Computed values

phonons alone in r²SCAN, at 300 K gives rhombohedral ZrSc<sub>7</sub>O<sub>4</sub> [No. 160] an electron λ<sub>mfp</sub> (300 K, r2SCAN) of 3.8 nm.
G0W0 from r²SCAN, with spin-orbit coupling where it matters, at 300 K predicts that tetragonal V<sub>2</sub>O<sub>5</sub> [No. 129] has an electron DOS effective mass (G0W0) of 4.47 m_e.